- KMgP in P4/nmm: PBEsol, with HSE06's band energies weighted electron mobility, the mobility times the density-of-states mass to the power 3/2 22 cm²/(V s), weighted hole mobility, the mobility times the density-of-states mass to the power 3/2 36 cm²/(V s), hole mobility in the basal plane, where the crystal is tetragonal, trigonal or hexagonal 17 cm²/(V s), electron mobility along c, where the crystal is tetragonal, trigonal or hexagonal 170 cm²/(V s), ambipolar mobility 22.7 cm²/(V s)
- Ag2WS4 (silver tungsten sulfide) in I-42m: PBEsol, with HSE06's band energies weighted electron mobility, the mobility times the density-of-states mass to the power 3/2 95 cm²/(V s), electron mobility along c, where the crystal is tetragonal, trigonal or hexagonal 46 cm²/(V s)
- chalcopyrite MgSnAs2 in I-42d: PBEsol, with HSE06's band energies weighted electron mobility, the mobility times the density-of-states mass to the power 3/2 110 cm²/(V s), electron mobility along c, where the crystal is tetragonal, trigonal or hexagonal 3900 cm²/(V s)
- Sc2O2S (scandium oxysulfide) in P63/mmc: PBEsol, with HSE06's band energies weighted electron mobility, the mobility times the density-of-states mass to the power 3/2 97 cm²/(V s), weighted hole mobility, the mobility times the density-of-states mass to the power 3/2 53 cm²/(V s), hole mobility in the basal plane, where the crystal is tetragonal, trigonal or hexagonal 43 cm²/(V s), electron mobility along c, where the crystal is tetragonal, trigonal or hexagonal 54 cm²/(V s), ambipolar mobility 42.5 cm²/(V s)
- CaAl2P2 in P63/mmc: PBEsol, with HSE06's band energies weighted electron mobility, the mobility times the density-of-states mass to the power 3/2 240 cm²/(V s), weighted hole mobility, the mobility times the density-of-states mass to the power 3/2 81 cm²/(V s), hole mobility in the basal plane, where the crystal is tetragonal, trigonal or hexagonal 200 cm²/(V s), electron mobility along c, where the crystal is tetragonal, trigonal or hexagonal 28 cm²/(V s), ambipolar mobility 213.5 cm²/(V s)
- BaBi2O6 in P-31m: PBEsol, with HSE06's band energies weighted electron mobility, the mobility times the density-of-states mass to the power 3/2 16 cm²/(V s), electron mobility along c 34 cm²/(V s)
- GaGeO3 in P-31m: PBEsol, with HSE06's band energies weighted electron mobility, the mobility times the density-of-states mass to the power 3/2 39 cm²/(V s), electron mobility along c 240 cm²/(V s)
- BaAg2O2 in I41/amd: PBEsol, with HSE06's band energies weighted electron mobility, the mobility times the density-of-states mass to the power 3/2 21 cm²/(V s), weighted hole mobility, the mobility times the density-of-states mass to the power 3/2 11 cm²/(V s), hole mobility in the basal plane, where the crystal is tetragonal, trigonal or hexagonal 6 cm²/(V s), electron mobility along c, where the crystal is tetragonal, trigonal or hexagonal 27 cm²/(V s), ambipolar mobility 9.2 cm²/(V s)
- BaCu2O2 in I41/amd: PBEsol, with HSE06's band energies weighted electron mobility, the mobility times the density-of-states mass to the power 3/2 16 cm²/(V s), weighted hole mobility, the mobility times the density-of-states mass to the power 3/2 17 cm²/(V s), hole mobility in the basal plane, where the crystal is tetragonal, trigonal or hexagonal 3 cm²/(V s), electron mobility along c, where the crystal is tetragonal, trigonal or hexagonal 40 cm²/(V s), ambipolar mobility 11.7 cm²/(V s)
- Li2WS4 in I-42m: PBEsol, with HSE06's band energies weighted electron mobility, the mobility times the density-of-states mass to the power 3/2 42 cm²/(V s), electron mobility along c, where the crystal is tetragonal, trigonal or hexagonal 67 cm²/(V s)
- stannite-type CuZn2InS4: PBEsol, with HSE06's band energies weighted electron mobility, the mobility times the density-of-states mass to the power 3/2 53 cm²/(V s), electron mobility along c, where the crystal is tetragonal, trigonal or hexagonal 570 cm²/(V s)